DFT results

crystal, space group, system, functional, result
GaAl2P2Sb, P3m1, +3% [0001] uniaxial strain, DFT-LDA, "energy relative to the unstrained cell 8.410 meV/atom; uniaxial stress, positive in tension 4.004 GPa"
CdAs2, I4122, -1.6% biaxial strain in the (001) plane, PET-OMat-S (machine-learned potential), "energy relative to the unstrained cell 1.833 meV/atom; mean in-plane stress, positive in tension -0.715 GPa"
GaAlN2, P3m1, ε_biax = +2% in the (11-20) plane, SevenNet-0 (machine-learned potential), "energy relative to the unstrained cell 9.613 meV/atom; mean in-plane stress, positive in tension 6.831 GPa"
ZrTe, P-6m2, +2.4% uniaxial strain along [0001], r2SCAN+SOC, "energy relative to the unstrained cell 5.421 meV/atom; uniaxial stress, positive in tension 3.077 GPa"
perovskite potassium tantalum oxide, -, ε_biax = -1.2% in the (001) plane, DFT (PBE), "energy relative to the unstrained cell 6.034 meV/atom; mean in-plane stress, positive in tension -5.982 GPa"
zinc blende ZnSe, F-43m, ε_biax = +2% in the (111) plane, RPBE, "energy relative to the unstrained cell 5.754 meV/atom; mean in-plane stress, positive in tension 1.818 GPa"
graphite (C), P63/mmc, -0.5% biaxial strain in the (0001) plane, DFT-LDA, "energy relative to the unstrained cell 1.694 meV/atom; mean in-plane stress, positive in tension -6.816 GPa"
AlB2N2P, I-4m2, ε_biax = +2.4% in the (001) plane, PET-MAD-S 1.6 (machine-learned potential), "energy relative to the unstrained cell 12.09 meV/atom; mean in-plane stress, positive in tension 8.356 GPa"
alpha-elemental boron, -, ε_biax = -2.4% in the (10-10) plane, PET-OMAD-S (machine-learned potential), "energy relative to the unstrained cell 14.93 meV/atom; mean in-plane stress, positive in tension -14.57 GPa"
InAlN2, P3m1, +1.6% biaxial strain in the (0001) plane, AM05, "energy relative to the unstrained cell 6.063 meV/atom; mean in-plane stress, positive in tension 4.557 GPa"
InBN2, P-4m2, ε_biax = -0.5% in the (110) plane, SevenNet-0 (machine-learned potential), "energy relative to the unstrained cell 0.403 meV/atom; mean in-plane stress, positive in tension -1.244 GPa"
gamma-lithium metaborate, -, ε_biax = +0.75% in the (001) plane, PET-OMAD-S (machine-learned potential), "energy relative to the unstrained cell 0.588 meV/atom; mean in-plane stress, positive in tension 1.754 GPa"
alpha-lanthanum carbide, -, "ε_biax = +2% in the (001) plane, all other strains zero", SevenNet-0 (machine-learned potential), "energy relative to the unstrained cell 8.275 meV/atom; mean in-plane stress, positive in tension 3.673 GPa"
rhombohedral barium titanium oxide, -, ε_biax = +0.5% in the (0001) plane, DFT (PBEsol), "energy relative to the unstrained cell 0.596 meV/atom; mean in-plane stress, positive in tension 1.625 GPa"
SnGeO4, I-4m2, ε_biax = -4.5% in the (100) plane, DFT (PBEsol), "energy relative to the unstrained cell 55.68 meV/atom; mean in-plane stress, positive in tension -17.31 GPa"
Ge2Si, I4_1/amd, ε_biax = +3% in the (001) plane, PET-OMAD-S (machine-learned potential), "energy relative to the unstrained cell 13.65 meV/atom; mean in-plane stress, positive in tension 3.226 GPa"